Simulation summary

## wurtzite gallium nitride [P6₃mc], Mg–vacancy defect pair (Mg_Ga–V_N), most stable geometry for each charge state
r2SCAN meta-GGA results
remark: not checked against measurements
lowest principal value of the elastic dipole tensor for q = +2, EF = E_VBM (positive = expansive): 10.0 eV
middle eigenvalue of the elastic dipole tensor, charge state +2, EF at the valence band maximum (positive for lattice expansion): 16.6 eV
highest principal component of the elastic dipole tensor, P_max (charge state +2, Fermi level at the valence band maximum, positive for expansion of the host): 18.7 eV

## the gas-phase silylation Pt(CH3)2(cod) + Si2H6 → Pt(SiH3)(CH3)(cod) + SiH3CH3, cod: 1,5-cyclooctadiene
PBE0-D3(BJ)//ωB97X-D3(BJ) results
remark: not checked against measurements
enthalpy of the singlet transition state for step 1 of 2 relative to the separated reactants at 298 K: 66.3 kJ mol⁻¹

## CF2 adsorbed on hydroxylated α-Al2O3(0001), with 15.3 bridging OH per nm², coverage 0.73 per nm², intact
RPA+rSE@PBEsol//r²SCAN+rVV10 results
remark: not checked against measurements
ΔE_ads (negative means binding): -0.41 eV

## Si(100)-(2×1) with H-Si-Si-H dimers versus OH-terminated amorphous SiO₂ (4.1 groups/nm²), initial uptake of dicarbonyl(methylcyclopentadienyl)(nitrosyl)molybdenum with no inhibitor, under 10 Pa of precursor
transition-state theory on HSE06-D3(BJ)//r²SCAN+rVV10 (no better than guessing on published processes) results
remark: r2SCAN+rVV10 missed its lab check on sticking probabilities; first steps on ideal surfaces, not a film's selectivity; one patch of a glass that a learned potential made; the slab has a lower form; this approach missed its lab check on selectivity
log10 of the uptake rate on H-terminated Si normalized to that on SiO₂ at 150 °C: -3.0
log10 of the uptake rate on H-terminated Si normalized to that on SiO₂ at 250 °C: -2.5
log10 of the uptake rate on H-terminated Si normalized to that on SiO₂ at 350 °C: -2.1

## Rh₂Si [Pnma]
r²SCAN+SOC results
remark: not checked against measurements
EPC constant λ: 0.505
λtr (∥ a): 0.514
electron–phonon transport coupling parameter λtr for current along b: 0.500
λtr along the c axis: 0.509
logarithmic average phonon frequency ω_log: 17.2 meV

## amorphous In-Ga-Zn oxide (In:Ga:Zn = 2:3:1), O vacancy (charge +1; the missing O was bonded to 2 In and 2 Ga; nearest metals Ga at 1.9 Å, In at 2.0 Å, In at 2.6 Å, Ga at 2.7 Å and Zn at 3.0 Å)
r2SCAN meta-GGA results
remark: not checked against measurements; a learned potential made the glass; this form is never the stable one in HSE06
rms EPR linewidth ΔB_rms (whole pattern, In, Ga and H hyperfine structure): 144.7 mT
overall ESR hyperfine broadening from In, Ga and H nuclei (standard deviation σ, single dominant nucleus excluded): 46.4 mT
spin delocalization (participation ratio, fraction of the ~170-atom cell): 0.050

## a-In–Ga–Zn–O with cation ratio In:Ga:Zn = 3:2:1, O atom (neighbours Ga at 1.80 Å (which has 5 O), Zn at 2.03 Å (5 O), In at 2.11 Å (6 O)), pristine, quenched model 2
HSE06 ΔSCF on r²SCAN geometries results
remark: not checked against measurements; a learned potential made the glass
O 1s core-level binding energy shift relative to the O average in the defect-free film: -0.77 eV

## Ge(100)-(2×1), with one OH and one H on each dimer, and every OH on the same side of the row, band of the O-H stretch of OH bonded to Ge (4 modes per cell) at the reacting site before the step O-H* + HfCl4 → O-HfCl3* + HCl, 1.3 nm² cell
rev-vdW-DF2 results
average bond length for the stretching mode: 0.976 angstrom

## low-density a-InGaZnO₄ (ρ = 4.75 g/cm³), Zn atom (bonded to 4 O; 3.57 Å from the defect) at interstitial H (charge +1; as a hydroxyl; nearest metals In at 2.6 Å, In at 2.7 Å, Zn at 3.0 Å, Zn at 3.6 Å and Zn at 3.8 Å)
HSE06 on r²SCAN geometries results
remark: such values missed their lab check; a learned potential made the glass
nuclear quadrupole coupling constant C_Q of ⁶⁷Zn: 27.8 MHz

## the gas-phase dissociative electron attachment e⁻ + Zr(NH2)2(NMe2)2 → Zr(NH2)(NMe2)2 + NH2⁻
PBE0-D3(BJ)//ωB97X-D3(BJ) results
remark: not checked against measurements
thermodynamic threshold energy at 0 K: 3.55 eV

## bare W(110), ordered monolayer of the thiol C10H5F17S (R-SH → RS* + ½ H2, R = 1H,1H,2H,2H-perfluorodecyl), 2.36 molecules per nm², 1 per cell
rev-vdW-DF2 results
remark: this kind of calculation missed its lab check; such changes were mostly too negative
work-function modification Δϕ due to the coating: -0.25 eV

## amorphous HfO2 with 6.7 F per nm², reaction aniline → NHPh* + H* (by N-H scission), 1.19 nm² cell, gas at 10 Pa
transition-state theory on optB88-vdW//r²SCAN+rVV10 results
remark: r2SCAN+rVV10 missed its lab check on sticking probabilities; includes a rearrangement of the surface; one patch of a glass that a learned potential made; the product can fall back, so it assumes a further step that takes 1 s; the slab has a lower form; with estimated vibrations
log10(r_net / s⁻¹) per site at 150 °C, competing reactions neglected: -13.7
log10(r_net / s⁻¹) per site at 250 °C, competing reactions neglected: -11.5
log10(r_net / s⁻¹) per site at 350 °C, competing reactions neglected: -11.6
log10(r_net / s⁻¹) per site at 450 °C, competing reactions neglected: -11.9